First-principles data

the gas-phase dissociation GaH3(thf) → GaH2(thf) + H, thf: tetrahydrofuran by CCSD(T)//ωB97X-D3(BJ) (remark: not checked against measurements) → bond dissociation energy at 0 K 3.57 eV
an O vacancy near the interface of amorphous SiO2 on amorphous InGaZnO4 (model 2), 4.4 Å into the amorphous SiO2 from interface 1, at a site bonded to 2 Si by TASK (remark: one site in one model; a nearby site is lower; a lower state of another sort isn't counted; not converged with the cell's size; the same calculation in HSE06 missed its lab check) → effective correlation energy U (charge +1) -0.69 eV
rutile ZnF2 [P4_2/mnm] by rev-vdW-DF2 → highest phonon frequency, without LO-TO splitting 496 cm-1, zero-point energy 0.045 eV/atom, vibrational entropy at 298 K per mole of formula units 78.8 J/(mol K)
amorphous SiO2 surface with an OH density of 4.1 nm⁻², reaction [CH3O3S]* + HfCl4 → Cl* + [CH3O3S]HfCl3 at a full inhibitor layer of methanesulfonic acid (bound by MeSO3H + OH* → CH3SO3* + H2O; 3.4 per nm²), less one molecule per cell,, at a gas pressure of 10 Pa, in a 1.45 nm² simulation cell by transition-state theory on optB88-vdW//r2SCAN+rVV10 (remark: not checked against measurements; an unconfirmed saddle; one patch of a glass that a learned potential made; the separated products may be too high; the slab has a lower form; with estimated vibrations) → log10 of the net rate per site in s⁻¹, ignoring competing reactions (150 °C) -0.2, log10 of the net rate per site in s⁻¹, ignoring competing reactions (250 °C) -0.2, log10 of the net rate per site in s⁻¹, ignoring competing reactions (350 °C) -0.3
a-In–Ga–Zn–O with cation ratio In:Ga:Zn = 10:1:1, H on metal at an O vacancy holding two H (charge 0) by HSE06 on r2SCAN geometries (remark: such values missed their lab check, which had only other elements; a learned potential made the glass) → size of the quadrupole coupling C_Q of ²H (mean over 8 sites) 0.052 MHz, size of the quadrupole coupling C_Q of ²H (lowest of 8 sites) 0.028 MHz, size of the quadrupole coupling C_Q of ²H (highest of 8 sites) 0.076 MHz, scatter (1σ) of the size of the quadrupole coupling C_Q of ²H (over 8 sites) 0.017 MHz
Si-I, As-N pair (As_{Si}–N_{Si}), charge 0, C3v symmetry, local vibrational mode: the only one, 2-fold degenerate by HSE06 at r2SCAN's lattice → harmonic wavenumber (64-site cell, one k-point) 706 cm-1
gas-phase ion-pair formation e⁻ + SiCpH → SiH⁺ + Cp⁻ + e⁻ by CCSD(T)//ωB97X-D3(BJ) (remark: not checked against measurements) → thermochemical threshold energy at 0 K 9.18 eV
free pair of neutral xenon and cesium atoms, lowest unrestricted SCF solution located by scalar-relativistic r2SCAN → expectation value of S² (3.75 Å apart) 0.75, expectation value of S² (4 Å apart) 0.75
In-N bond breaking by HBr(aq) in InN modeled as an In(OH)2(H2O)-NH2 cluster, route starting with metal binding of the new group, in 1 M pre-associated etchant with 3 extra explicit solvent waters by r2SCAN-D4/SMD//B3LYP-D4 (remark: this method missed its lab check; includes the metal's uptake of water; the metal may hold too few waters) → Gibbs energy of the reactant complex relative to the separated reactants (25 °C) -51.2 kJ/mol, Gibbs energy of the first transition state relative to the separated reactants (In-Br forms, 25 °C) -46.8 kJ/mol, Gibbs energy of the intermediate relative to the separated reactants (with the bond whole and a new group other than water on the metal, 25 °C) -71.5 kJ/mol, Gibbs energy of the second transition state relative to the separated reactants (In-N breaks, 25 °C) -32.7 kJ/mol, Gibbs energy of the product complex relative to the separated reactants (25 °C) -56.8 kJ/mol
gas-phase dissociative ionization e⁻ + SiPhCl2 → SiPhCl⁺ + Cl + 2 e⁻ by B2GP-PLYP-D3(BJ)//ωB97X-D3(BJ) (remark: not checked against measurements) → thermochemical threshold energy at 0 K 11.33 eV
β-Si3N4, interstitial O (O_{i}), μ_tot(q = 0) = 0 μB, μ_tot(q = -1) = 1 μB by DD-r2SCAN (remark: a lower electronic state was found; one charge is never the lowest (negative U); such values missed their lab check) → relaxation energy (charge 0, from the geometry of charge -1) 2.88 eV, Huang Rhys factor (charge 0, from the geometry of charge -1) 30, effective phonon energy (charge 0, along the 0/-1 configuration coordinate) 94 meV, relaxation energy (charge -1, from the geometry of charge 0) 4.03 eV, Huang Rhys factor (charge -1, from the geometry of charge 0) 72, effective phonon energy (charge -1, along the 0/-1 configuration coordinate) 55 meV
unsupported 5-cation-layer (111) slab cleaved from ferroelectric o-Hf0.5Zr0.5O2 (Pca21), polar axis c, Hf and Zr in alternate planes, in-plane lattice relaxed, with areas as cut, bare by r2SCAN+rVV10 (remark: not checked against measurements) → mean bond length of O bound to 2 cations (at the polarization's positive face) 2.02 Å, mean Bader charge of O bound to 2 cations (at the polarization's positive face) -1.28 e, mean bond length of O bound to 3 cations (at the polarization's positive face) 2.16 Å, mean Bader charge of O bound to 3 cations (at the polarization's positive face) -1.34 e, mean bond length of O bound to 4 cations (at the polarization's positive face) 2.17 Å, mean Bader charge of O bound to 4 cations (at the polarization's positive face) -1.35 e
diffusion of the Ni self-interstitial along the metastable form of the coincidence interface of Si-terminated NiSi2(111) with N-terminated TiN(111), matched at 7:12 surface cells, rotated by 10.9°, TiN strained by -2.8% and -2.8% by DFT (PBEsol) (remark: the same calculation in r2SCAN missed its lab check; an idealized interface; the defect's lowest form includes an antisite, and might come apart; a path might leave an antisite behind; the clean interface may be only metastable) → migration barrier in the easiest direction minus the bulk's 0.34 eV, migration barrier in the easiest direction minus the bulk's, plus the segregation energy -1.89 eV
hydroxylated rutile SnO2(110), with 4.7 terminal OH and 4.7 bridging OH per nm², reaction O-H* + SiMe3(NMe2) → O-SiMe3* + HNMe2 (SiMe3(NMe2) = (dimethylamino)trimethylsilane), at a gas pressure of 10 Pa, in a 1.29 nm² simulation cell by transition-state theory on rev-vdW-DF2//r2SCAN+rVV10 (remark: this method missed its lab check on sticking probabilities; a lower path may exist; a lower, reacted state exists; sensitive to the slab's thickness) → log10 of the net rate per site in s⁻¹, ignoring competing reactions (150 °C) -4.8, log10 of the net rate per site in s⁻¹, ignoring competing reactions (250 °C) -4.4, log10 of the net rate per site in s⁻¹, ignoring competing reactions (350 °C) -4.0, log10 of the net rate per site in s⁻¹, ignoring competing reactions (450 °C) -3.8
baddeleyite (ZrO2), Os substitutional on Zr (Os_{Zr}), μ_tot(q = +2) = 2 μB, μ_tot(q = +1) = 3 μB by DFT (r2SCAN) (remark: this method missed its lab check) → transition level above valence band (+2/+1) 0.94 eV, transition level below conduction band (+2/+1) 3.21 eV
amorphous SiO_x (x = 1.75) in a supercell of composition Si40O70, one H2O molecule, at rest in the lowest-energy site of one cell, centered 2.5 Å from the nearest atom of the pristine glass, shortest contact H–O 1.88 Å by r2SCAN+rVV10 (remark: the glass is a bond-switching model) → harmonic wavenumber of the guest with the glass held still (highest mode) 3760 cm-1, harmonic wavenumber of the guest with the glass held still (2nd highest mode) 3660 cm-1, harmonic wavenumber of the guest with the glass held still (3rd highest mode) 1610 cm-1, harmonic wavenumber of the guest with the glass held still (4th highest mode) 550 cm-1, harmonic wavenumber of the guest with the glass held still (5th highest mode) 440 cm-1, harmonic wavenumber of the guest with the glass held still (6th highest mode) 420 cm-1
reaction CuCl2(g) + e⁻ → CuCl⁺(g) + Cl(g) + 2e⁻ by PBE0-D3(BJ)//ωB97X-D3(BJ) (remark: not checked against measurements; the double hybrid and the other functionals disagree) → thermochemical threshold energy at 0 K 12.70 eV
baddeleyite-type HfO2, C-Sn pair (C_{O}–Sn_{Hf}), charge +4, at a 3-fold site of O, C1 symmetry, local vibrational mode: the 3rd highest of 3, mostly of atoms other than the defect's C by RPBE at r2SCAN's lattice (remark: its lab check passed, but had no case like this) → harmonic wavenumber 1055 cm-1
porous carbon-doped oxide (SiCOH) with a methyl-to-silicon ratio of 2:3 (Si27C18O45H54 supercell), reaction Si-O + H2 → Si-H + H-O of one molecule with one Si-O bond, one bond chosen as representative, 1.61 Å long, coordination 4 O at the attacked Si and 2 Si at the leaving O, angle at that O 143° by PBE0-D3(BJ) on r2SCAN+rVV10 geometries (remark: barely checked against measurements; the glass is a bond-switching model; probably about 0.2 eV too low, to judge by coupled cluster on molecules) → transition-state energy (relative to the free gas and the empty glass) 2.64 eV, activation barrier (from the molecule's lowest state beside the bond) 2.73 eV
CCO* dissociation to C2* + O* at the (111) surface of molybdenum by harmonic transition-state theory on r2SCAN+rVV10//rev-vdW-DF2 (remark: the same calculation in rev-vdW-DF2 missed its lab check on barriers) → log10 of the forward rate constant in s⁻¹ (200 °C) 6.6, log10 of the forward rate constant in s⁻¹ (300 °C) 7.8, log10 of the forward rate constant in s⁻¹ (400 °C) 8.6, log10 of the backward rate constant in s⁻¹ (300 °C, per site at unit coverages) -3.0
an antiparallel bilayer of SnSe2 on ZrSe2 sliding from AbC AcB to AbC BaC stacking, sites lettered from the bottom, anions in capitals, strained to a common lattice by DFT-LDA (remark: not checked against measurements) → lattice constant 3.740 Å, change in the electrostatic potential step (vacuum above minus below) -172.6 mV, switchable 2D polarization (half the magnitude of the change in the vertical dipole per area) 0.764 pC/m, sliding barrier (out of AbC AcB stacking) 29.16 meV per unit cell, sliding barrier per area (out of AbC AcB stacking) 2.406 meV/Å², sliding barrier (out of AbC BaC stacking) 4.80 meV per unit cell
monoclinic (P21/c) HfO2 with Sr on 3.12% of the cation sites and compensating vacancies on 1.56% of the O sites, clamped to the polar phase's (001) plane at 0% biaxial strain, in its own lowest orientation, one quasi-random Hf31SrO63 cell by HSE06 on r2SCAN+rVV10 geometries (remark: not checked against measurements) → theoretical band gap (counting any defect levels) 5.46 eV
complexation equilibrium [Mn(H2O)6]²⁺ + SO4²⁻ ⇌ [Mn(SO4)(H2O)5] + H2O in water, ligand, in any protonation state: sulfate by ωB97M-V/SMD//B3LYP-D4 with 12 explicit outer waters (remark: this method missed its lab check; the method's mean absolute error on like measurements is 1.8 log units) → log10 of the binding constant at 25 °C 3.6, standard Gibbs energy of reaction at 25 °C -20.7 kJ/mol
reaction Ni(iPr-dad)2(g) + 2 SiH4(g) → NiSi2(s) + iPr-dad(g) + CH3CHCH2(g) + CH2CCH2(g) + 2 HCN(g) + 6 H2(g), iPr-dad: 1,4-diisopropyl-1,4-diazabutadiene by ωB97M-V with measured sublimation enthalpies and rev-vdW-DF2's formation energy of the solid (remark: this method missed its lab check) → reaction enthalpy at 298 K 3.61 eV
rutile TiO2 supercell (12 formula units) containing 1 oxygen vacancy and 2 Lu substituting for Ti, stress-free Pm cell, most stable ordering found, in the frame of the ideal rutile cell with a ≤ b by PBEsol on r2SCAN+rVV10 geometries (remark: not checked against measurements; the rutile cell can't hold a distortion that may lower it) → mean Born effective charge of O along a -2.73 e, mean Born effective charge of O along b -2.73 e, mean Born effective charge of O along c -3.16 e
low-density a-InGaZnO4 model with ρ = 5.24 g·cm⁻³, Zn atom (neighbours O at 1.95, 1.99 and 2.03 Å; H at 1.65 Å; nearest metal Ga at 2.74 Å; 1.65 Å from the defect) at an O vacancy holding one H (charge -1; as H on metal; the missing O was bonded to 2 Ga and 1 Zn; nearest metals Ga at 1.4 Å, Ga at 1.4 Å, Zn at 1.9 Å, Ga at 3.8 Å and In at 3.8 Å) by DFT (r2SCAN) (remark: such values missed their lab check; a learned potential made the glass; metals trap two of the electrons, and in HSE06 such forms are almost never as stable as charge +1) → quadrupole coupling C_Q of ⁶⁷Zn 15.7 MHz, field-gradient asymmetry η 0.85
individual Pt adatom on the Ru(0001) slab with all fcc sites occupied by H atoms by transition-state theory on r2SCAN+rVV10 (remark: this method missed its lab check on barriers; a lower route may have been missed; a lower site may have been missed; the adatom is metastable, as it's lower once it enters or rearranges the surface; the prefactor is assumed, and may be tenfold off; only a scale, as the barrier is under 3 kT) → rate per path of hopping in the easiest direction (25 °C) 5.1e+12 s⁻¹, rate per path of hopping in the easiest direction (100 °C) 6.7e+12 s⁻¹, rate per path of hopping in the easiest direction (250 °C) 9.8e+12 s⁻¹, rate per path of hopping in the easiest direction (400 °C) 1.3e+13 s⁻¹
Y2CoGa8 [P4/mmm], r2SCAN-optimized geometry by LAK + Boltzmann transport with a constant mean free path (remark: not checked against measurements) → transverse orbital magnetoresistance Δρ/ρ (averaged over three axes, with field times mean free path at 100 T nm) 2.6 %, transverse orbital magnetoresistance Δρ/ρ (averaged over three axes, with field times mean free path at 1000 T nm) 57 %, longitudinal orbital magnetoresistance Δρ/ρ (averaged over three axes, with field times mean free path at 100 T nm) 1.2 %, longitudinal orbital magnetoresistance Δρ/ρ (averaged over three axes, with field times mean free path at 1000 T nm) 13 %
B2* → 2 B* on Al/Ni-terminated NiAl(110) by harmonic transition-state theory on RPBE//rev-vdW-DF2 (remark: the surface itself rearranges; the saddle has no imaginary mode on a rigid slab) → log10 of the forward rate constant in s⁻¹ (200 °C) 3.2, log10 of the forward rate constant in s⁻¹ (300 °C) 4.9, log10 of the forward rate constant in s⁻¹ (400 °C) 6.1
reaction Ir(CH2CHCH2)3(g) + 21 N2O(g) → Ir(s) + 9 CO2(g) + 9/2 H2(g) + 21 N2(g) + 3 H2O(g) by rev-vdW-DF2 (remark: this method missed its lab check, putting depositions too far uphill) → electronic reaction energy -49.65 eV, reaction free energy with each gas at 1 bar (200 °C) -61.87 eV, reaction free energy with each gas at 1 bar (300 °C) -64.06 eV, reaction free energy with each gas at 1 bar (400 °C) -66.30 eV
periclase (MgO), vacant O site (Va_{O}), minimum-energy configuration at every charge state by DFT (r2SCAN) (remark: not checked against measurements) → relaxation volume (charge 0) 2.2 Å³, slope of the formation energy with tensile biaxial strain in the (001) plane (charge 0) -32 meV/%, slope of the formation energy with tensile strain under uniaxial stress along [110] (charge 0) -15 meV/%
surface-bound SiO on aluminum-terminated RuAl(100) by detailed balance with unit sticking on r2SCAN+rVV10//rev-vdW-DF2 (remark: the same calculation in rev-vdW-DF2 missed its lab check on binding energies) → log10 of the desorption rate constant in s⁻¹ (200 °C) -11.2, log10 of the desorption rate constant in s⁻¹ (300 °C) -6.3, log10 of the desorption rate constant in s⁻¹ (400 °C) -3.0